Calculated properties

When tetragonal Nb-Ru-Al compound Nb2Ru3Al (space group P4/mmm, No. 123) is calculated with optB86b-vdW, the density of states within about 0.2 eV of the Fermi level is 0.873 states/eV per atom.
We ran PET-OMAD-S (machine-learned potential) on an Y_W center in tetragonal W2B (tungsten boride) (space group I4/mcm, No. 140) (1 in every 16 substituted) and found that its substitution energy is 1.91 eV.
When tetragonal Mg-Zn-Ga compound Mg4ZnGa (110) (space group P4/mmm, No. 123) (film 6.9 angstroms in thickness) is calculated with PBEsol, the work function is 3.89 eV.
When a V_Ge[0] center (site 6 of 13) in monoclinic ordered Sn0.1875Ge0.8125 (space group Cm, No. 8) (supercell of 48 atoms) is calculated with r2SCAN, the mean outward shift of the defect site's first shell of neighbours is -0.332 Å and the largest shift of a host atom is 0.624 Å.
When a V_Ba[0] center (site 1 of 2) in trigonal Ba3LaSn2O9 (barium lanthanum tin oxide) (space group P-3m1, No. 164) (supercell of 30 atoms) is calculated with HSE06, the density of states within about 0.4 eV of the Fermi level is 0.660 states/eV per atom.
We ran r2SCAN on the (11-20) surface of CsLuTe2 (space group R-3m) (8.8 Å film) and found that its electron affinity is 2.29 eV.
When a (100)-oriented surface of orthorhombic Pb4SnTe5 (lead tin telluride) (space group Immm, No. 71) (film 4.5 angstroms in thickness) is calculated with PBEsol, the ionization potential is 4.53 eV.
When hexagonal Mo-Ru-Co compound MoRu2Co (11-20) (space group P-6m2, No. 187) (film 4.0 angstroms in thickness) is calculated with WC, the work function is 3.91 eV.
We ran PET-OMAD-S (machine-learned potential) on rhombohedral Ti2NbMoC4 (titanium niobium molybdenum carbide) (space group R-3m, No. 166) and found that its elastic constant C44 is 180.3 GPa, its Poisson's ratio (Hill average) is 0.254, its longitudinal speed of sound in a polycrystal is 8.402 km/s, its transverse speed of sound in a polycrystal is 4.826 km/s and its elastic Debye temperature is 735.5 K.
We ran r2SCAN on tetragonal Mo-Ni-Zn compound MoNi2Zn (space group P4/mmm, No. 123) and found that its density of states within about 0.2 eV of the Fermi level is 0.698 states/eV per atom and its mean Fermi velocity is 3.646 10⁵ m/s.
When a S_Al[0] center in tetragonal CaCu2AlS4 (calcium copper aluminum sulfide) (space group I-42m, No. 121) (pure-element reservoirs, 32-atom supercell) is calculated with r2SCAN, the formation energy is 5.00 eV.
We ran PBEsol on monoclinic Cu-Zn-Al compound Cu4ZnAl (010) (space group C2/m, No. 12) (film 7.0 angstroms in thickness) (remark: doubtful) and found that its density of states within about 0.2 eV of the Fermi level is 0.368 states/eV per atom.